First-principles data

Within r2SCAN, α-tellurium dioxide (600 K) is found to have a median free path of the heat carriers of 7.3 nm, a median speed of heat-carrying phonons of 2.1 km s⁻¹ and a thermal-conductivity-weighted median phonon lifetime of 3.6 ps.
Within r2SCAN+U, BaCo2Sn2O7 (C2/m, No. 12) is found to have a single-axis rms displacement u_rms (Ba, 298 K) of 0.082 Å, a single-axis rms displacement u_rms (Co, 298 K) of 0.071 Å, a single-axis rms displacement u_rms (Sn, 298 K) of 0.055 Å and a single-axis rms displacement u_rms (O, 298 K) of 0.084 Å.
Within r2SCAN, CaLaMgNbO6 (Cm, No. 8) is found to have a C44 of 68.3 GPa, a C55 of 84.0 GPa, a C66 of 73.4 GPa, a C15 of -19.8 GPa, a C25 of -7.1 GPa and a C35 of -19.0 GPa.
Within r2SCAN, Ca4MgSi2N6 (Fddd, No. 70) is found to have a single-axis rms displacement u_rms (Ca, 298 K) of 0.091 Å, a single-axis rms displacement u_rms (Mg, 298 K) of 0.089 Å, a single-axis rms displacement u_rms (Si, 298 K) of 0.065 Å and a single-axis rms displacement u_rms (N, 298 K) of 0.083 Å.
Within r2SCAN, Ba2BiSbO6 (C2/m, No. 12) is found to have a high-frequency dielectric constant of 4.90, a lattice contribution to the permittivity ε_latt of 25.1, an optical index n of 2.21, a birefringence δ of 0.028, a normal-incidence reflectivity from ε∞ of 0.143 and an electronic polarisability of 21.2 Å³ per formula unit.
Within r2SCAN, γ-CuTi-type TiAg is found to have a highest phonon frequency ω_max of 304 cm⁻¹, an average phonon frequency of 166 cm⁻¹, a Debye temperature from the mean lattice vibrational frequency of 318 K, a largest phonon band gap of 0 cm⁻¹, a zero-point vibrational energy (ZPVE) of 30.9 meV per atom and a gravimetric heat capacity at constant volume (298 K) of 0.301 J/g·K.
Within r2SCAN, Si 2p core electrons in orthorhombic gadolinium pyrosilicate (Pnma, No. 62) (reference: silicon, in space group 227) is found to have an EB measured from E_VBM of 99.16 eV, a core-level binding energy shift of 0.37 eV, an initial-state core-level shift of -1.73 eV and a screening correction to the initial-state core-level shift of 2.10 eV.
Cu3FeS4 (I-42m) was studied in r2SCAN, where its ΔEf equals -0.41 eV atom⁻¹.